Calculated properties

compound; system; method; remark; C_Q (e²qQ/h) of ¹⁷O [MHz]; ηQ
amorphous-phase InGaZnO4; "O atom (bonded to 1 In, 1 Ga and 2 Zn; 3.98 Å from the defect) at interstitial H (charge -1; as H on metal; nearest metals Zn at 1.7 Å, Zn at 1.7 Å, Ga at 2.2 Å, In at 2.8 Å and In at 3.0 Å)"; DFT (r2SCAN); "such values missed their lab check; a learned potential made the glass; usually not the lowest form at this charge"; 3.33; 0.21